DFT-r2SCAN run on tetragonal Nb4RbHO5 (P4/mmm, tetragonal) finished: root-mean-square Fermi velocity = 4.55 10⁵ m/s
DFT-r2SCAN run on tetragonal Sc5SbTe4 (I4/m, tetragonal) finished: root-mean-square Fermi velocity = 5.00 10⁵ m/s, plasma frequency along a = 4.11 eV, plasma frequency along b = 4.11 eV, plasma frequency along c = 4.53 eV
DFT-r2SCAN run on Nb3Ir (Pm-3n) finished: root-mean-square Fermi velocity = 4.55 10⁵ m/s, plasma frequency along a = 4.15 eV, plasma frequency along b = 4.15 eV, plasma frequency along c = 4.15 eV
DFT-r2SCAN run on tetragonal Nb5Se4 (I4/m, tetragonal) finished: root-mean-square Fermi velocity = 3.46 10⁵ m/s, plasma frequency along a = 2.65 eV, plasma frequency along b = 2.65 eV, plasma frequency along c = 3.62 eV
DFT-r2SCAN run on La5IrS4 (I4/mmm) finished: root-mean-square Fermi velocity = 3.76 10⁵ m/s, plasma frequency along a = 3.44 eV, plasma frequency along b = 3.44 eV, plasma frequency along c = 2.35 eV
DFT-r2SCAN run on orthorhombic Nb2LaBaO6 (Cmmm, orthorhombic) finished: root-mean-square Fermi velocity = 5.03 10⁵ m/s, plasma frequency along a = 3.87 eV, plasma frequency along b = 1.26 eV, plasma frequency along c = 4.95 eV
DFT-r2SCAN run on monoclinic Ti4C3 (C2/m, monoclinic) finished: root-mean-square Fermi velocity = 3.48 10⁵ m/s
DFT-r2SCAN run on hexagonal Ir3Re (P63/mmc, hexagonal) finished: root-mean-square Fermi velocity = 4.45 10⁵ m/s, plasma frequency along a = 5.80 eV, plasma frequency along b = 5.80 eV, plasma frequency along c = 5.50 eV
DFT-r2SCAN run on CrB-type ScSi finished: root-mean-square Fermi velocity = 4.84 10⁵ m/s, plasma frequency along a = 2.37 eV, plasma frequency along b = 2.92 eV, plasma frequency along c = 5.92 eV
DFT-r2SCAN run on KLaTiNbO6 (F-43m) finished: root-mean-square Fermi velocity = 5.11 10⁵ m/s, plasma frequency along a = 3.50 eV, plasma frequency along b = 3.50 eV, plasma frequency along c = 3.50 eV
DFT-r2SCAN run on orthorhombic PtGe2 (Pnnm, orthorhombic) finished: root-mean-square Fermi velocity = 6.06 10⁵ m/s, plasma frequency along a = 3.91 eV, plasma frequency along b = 5.00 eV, plasma frequency along c = 3.90 eV
DFT-r2SCAN run on tetragonal Co2YB2C (I4/mmm, tetragonal) finished: root-mean-square Fermi velocity = 3.29 10⁵ m/s, plasma frequency along a = 3.41 eV, plasma frequency along b = 3.41 eV, plasma frequency along c = 2.69 eV
DFT-r2SCAN run on cubic Au3Mg (Pm-3m, cubic) finished: root-mean-square Fermi velocity = 12.83 10⁵ m/s, plasma frequency along a = 8.52 eV, plasma frequency along b = 8.52 eV, plasma frequency along c = 8.52 eV
DFT-r2SCAN run on orthorhombic ReBa3N4 (Pmn21, orthorhombic) finished: root-mean-square Fermi velocity = 1.40 10⁵ m/s, plasma frequency along a = 0.51 eV, plasma frequency along b = 0.39 eV, plasma frequency along c = 0.46 eV
DFT-r2SCAN run on trigonal Al3Pt2 (P-3m1, trigonal) finished: root-mean-square Fermi velocity = 10.59 10⁵ m/s, plasma frequency along a = 6.06 eV, plasma frequency along b = 6.06 eV, plasma frequency along c = 4.29 eV
DFT-r2SCAN run on cubic InCd2Pd (F-43m, cubic) finished: root-mean-square Fermi velocity = 13.42 10⁵ m/s
DFT-r2SCAN run on rhombohedral Ga3Ni4Ge (R3, rhombohedral) finished: root-mean-square Fermi velocity = 5.78 10⁵ m/s, plasma frequency along a = 4.09 eV, plasma frequency along b = 4.09 eV, plasma frequency along c = 4.26 eV
DFT-r2SCAN run on tetragonal Al8CoMg2 (P4/mmm, tetragonal) finished: root-mean-square Fermi velocity = 8.36 10⁵ m/s, plasma frequency along a = 6.29 eV, plasma frequency along b = 6.29 eV, plasma frequency along c = 4.89 eV
DFT-r2SCAN run on monoclinic InRh2Te (P21/c, monoclinic) finished: root-mean-square Fermi velocity = 4.09 10⁵ m/s, plasma frequency along a = 3.26 eV, plasma frequency along b = 2.18 eV, plasma frequency along c = 1.97 eV
DFT-r2SCAN run on tetragonal GaCaN (P4/nmm, tetragonal) finished: root-mean-square Fermi velocity = 8.81 10⁵ m/s, plasma frequency along a = 4.99 eV, plasma frequency along b = 4.99 eV, plasma frequency along c = 1.94 eV
DFT-r2SCAN run on MgVB4 (P6/mmm) finished: root-mean-square Fermi velocity = 5.78 10⁵ m/s, plasma frequency along a = 4.05 eV, plasma frequency along b = 4.05 eV, plasma frequency along c = 3.07 eV
DFT-r2SCAN run on monoclinic Rh4Si3As (Pm, monoclinic) finished: root-mean-square Fermi velocity = 5.84 10⁵ m/s, plasma frequency along a = 1.65 eV, plasma frequency along b = 5.16 eV, plasma frequency along c = 2.33 eV
DFT-r2SCAN run on orthorhombic V3C (C2221, orthorhombic) finished: root-mean-square Fermi velocity = 2.86 10⁵ m/s, plasma frequency along a = 2.40 eV, plasma frequency along b = 2.52 eV, plasma frequency along c = 3.29 eV
DFT-r2SCAN run on orthorhombic AgPd3 (Cmmm, orthorhombic) finished: root-mean-square Fermi velocity = 4.73 10⁵ m/s, plasma frequency along a = 6.04 eV, plasma frequency along b = 5.83 eV, plasma frequency along c = 6.61 eV
DFT-r2SCAN run on orthorhombic Ga4NiCa (Cmcm, orthorhombic) finished: root-mean-square Fermi velocity = 7.96 10⁵ m/s, plasma frequency along a = 6.45 eV, plasma frequency along b = 4.11 eV, plasma frequency along c = 5.47 eV
DFT-r2SCAN run on rhombohedral BiSb2Te4 (R-3m, rhombohedral) finished: root-mean-square Fermi velocity = 7.70 10⁵ m/s, plasma frequency along a = 5.44 eV, plasma frequency along b = 5.44 eV, plasma frequency along c = 3.66 eV, mean plasma frequency within the layers in r2SCAN = 5.44 eV
DFT-r2SCAN run on tetragonal In2CuSe4 (I-4, tetragonal) finished: root-mean-square Fermi velocity = 2.99 10⁵ m/s, plasma frequency along a = 2.50 eV, plasma frequency along b = 2.50 eV, plasma frequency along c = 2.41 eV
DFT-r2SCAN run on ZrNb2H6 (Immm) finished: root-mean-square Fermi velocity = 4.53 10⁵ m/s, plasma frequency along a = 4.16 eV, plasma frequency along b = 4.24 eV, plasma frequency along c = 3.81 eV
DFT-r2SCAN run on Ta4CN (C2/m) finished: root-mean-square Fermi velocity = 6.54 10⁵ m/s, plasma frequency along a = 5.93 eV, plasma frequency along b = 5.21 eV, plasma frequency along c = 5.48 eV
DFT-r2SCAN run on A15 Mo3Ge finished: root-mean-square Fermi velocity = 6.32 10⁵ m/s, plasma frequency along a = 5.77 eV, plasma frequency along b = 5.77 eV, plasma frequency along c = 5.77 eV
DFT-r2SCAN run on orthorhombic VTi3C4 (Cmmm, orthorhombic) finished: root-mean-square Fermi velocity = 5.37 10⁵ m/s, plasma frequency along a = 4.52 eV, plasma frequency along b = 4.94 eV, plasma frequency along c = 4.56 eV
DFT-r2SCAN run on orthorhombic Ru2Si (Pnma, orthorhombic) finished: root-mean-square Fermi velocity = 3.01 10⁵ m/s, plasma frequency along a = 2.94 eV, plasma frequency along b = 4.45 eV, plasma frequency along c = 3.29 eV